## BrISr in Pnma
the study of doping limits (r2SCAN+rVV10, against HSE06's band edges) results
n-type doping limit below the conduction band minimum: -0.36 eV

## Fe₃S₂Se₄ in Pm
the study of doping limits (r2SCAN, against HSE06's band edges) results
n-type doping limit below the conduction band minimum: 0.213 eV
p-type doping limit above the VBM: 0.34 eV

## GeMgP₂ in I4̄2d
the study of doping limits (r2SCAN+rVV10, against HSE06's band edges) results
n-type doping limit below the conduction band minimum: 0.15 eV
p-type doping limit above the VBM: 0.38 eV
larger of the doping-limit offsets EC − E_lim(n) and E_lim(p) − EV: 0.38 eV

## CN₂Na₂ in C2/m
the study of doping limits (r2SCAN+rVV10, against HSE06's band edges) results
n-type doping limit below the conduction band minimum: 0.44 eV
p-type doping limit above the VBM: 1.08 eV
larger of the doping-limit offsets EC − E_lim(n) and E_lim(p) − EV: 1.08 eV

## AlGa₃N₄ in Cm
the study of doping limits (r2SCAN, against HSE06's band edges) results
n-type doping limit below the conduction band minimum: -0.84 eV
p-type doping limit above the VBM: 0.30 eV
larger of the doping-limit offsets EC − E_lim(n) and E_lim(p) − EV: 0.30 eV

## AlInSe₃ in P6₁
the study of doping limits (r2SCAN+rVV10, against HSE06's band edges) results
n-type doping limit below the conduction band minimum: 0.16 eV
p-type doping limit above the VBM: 0.49 eV
larger of the doping-limit offsets EC − E_lim(n) and E_lim(p) − EV: 0.49 eV

## NaCuZrSe3 in Pnma
the study of doping limits (r2SCAN, against HSE06's band edges) results
n-type doping limit below the conduction band minimum: 0.06 eV
p-type doping limit above the VBM: -0.44 eV

## FNbO₄Zr in P222₁
the study of doping limits (r2SCAN, against HSE06's band edges) results
n-type doping limit below the conduction band minimum: 1.30 eV
p-type doping limit above the VBM: 2.33 eV